DFT results

According to transition-state theory on r2SCAN+rVV10, ZrCl4 adsorbed on a full inhibitor layer of (dimethylamino)trimethylsilane (bound by SiMe3(NMe2) + H* → SiC3H9* + C2H7N; 2.5 per nm²), less one molecule per cell, on amorphous HfO2 with 6.7 OH per nm² (1.19 nm² cell) (remark: not checked against measurements; one patch of a glass that a learned potential made; with estimated vibrations) has an Arrhenius E_des for intact molecular desorption at 250 °C of 2.23 eV, a log10 of the pre-exponential for desorption of the adsorbed molecule without reaction, in s⁻¹, at 250 °C of 19.1, a log10 of the molecular desorption rate constant in s⁻¹ at 150 °C of -7.5, a log10 of the molecular desorption rate constant in s⁻¹ at 250 °C of -2.4 and a log10 of the molecular desorption rate constant in s⁻¹ at 350 °C of 1.0.
According to transition-state theory on r2SCAN+rVV10, tricarbonyl(trimethylenemethane)ruthenium adsorbed on a full inhibitor layer of pentanenitrile (bound by BuCN → C5H8N* + ½ H2; 2.8 per nm²) on bare TiN(100) (1.78 nm² cell) (remark: not checked against measurements; its electronic state is in doubt; with estimated vibrations) has an Arrhenius E_des for intact molecular desorption at 250 °C of 0.89 eV, a log10 of the pre-exponential for desorption of the adsorbed molecule without reaction, in s⁻¹, at 250 °C of 19.3, a log10 of the molecular desorption rate constant in s⁻¹ at 150 °C of 8.7, a log10 of the molecular desorption rate constant in s⁻¹ at 250 °C of 10.7 and a log10 of the molecular desorption rate constant in s⁻¹ at 350 °C of 12.1.
At the rev-vdW-DF2//r2SCAN+rVV10 level, the reaction AlHMe2 → AlC2H6* + H* (AlHMe2 = hydridodimethylaluminium) on non-crystalline SiO2 with 4.1 surface OH groups per square nanometer (1.45 nm² of surface per supercell) (remark: r2SCAN+rVV10 missed its lab check on barriers; one patch of a glass that a learned potential made; the slab has a lower form) shows an activation barrier from the adsorbed state of 1.16 eV and an ETS − E(separated reactants) of -0.04 eV.